Calculated properties

BiCuO2 in P4mm by PBE+D4 -> calculated band gap 0.00 eV
AlCd2Mn in Fm-3m by r2SCAN meta-GGA -> calculated band gap 0.00 eV
AlCo2Sb in Pmn21 by GGA-PBE -> calculated band gap 0.00 eV
Ti2PbCaO6 in Pmm2 by GW (G0W0 from PBE) -> calculated band gap 4.11 eV